HSE06 on r2SCAN+rVV10 geometries run on a free-standing (010) film of 6 cation layers cut from monoclinic (P21/c) Hf0.5Zr0.5O2, Hf and Zr in alternate planes, with 2 × (O added as a peroxide) on each face per 27 Å² cell (remark: not checked against measurements; the k-mesh can miss a band edge) finished: EA (bulk band edge, mean of both faces) = 3.62 eV